DFT results

## clean m-HfO<sub>2</sub>(001), surface Hf atom (bonded to 5 O and H, and to Si of the adsorbate; 0.9 Å below the adsorbate-free surface's top heavy atom) beside intact adsorbed SiHMe3, coverage 0.95 per nm²
HSE06 ΔSCF on r2SCAN+rVV10 geometries results
remark: its lab check passed, but had no case like this; the surface is metastable, as it has a lower form; at best metastable, as a reacted form is lower; less sure for a transition metal in a compound
Hf 4f7/2 binding energy shift relative to the substrate peak: 0.02 eV

## bare monoclinic ZrO2(-111), Hf atom (in C4H12HfN2; bonded to 2 N, and to 3 O of the surface) of the adsorbed product of the step Hf(NMe2)3* → Hf(NMe2)2* + NMe2* (earlier: Hf(NMe2)4 dissociates at its bond to NMe2), coverage 0.75 per nm²
HSE06 ΔSCF on r2SCAN+rVV10 geometries results
remark: not checked against measurements; the product may have lower forms; less sure for a transition metal in a compound
Hf 4f7/2 BE shift vs. Hf coordinated by 4 N in a free TDMAH molecule: 1.62 eV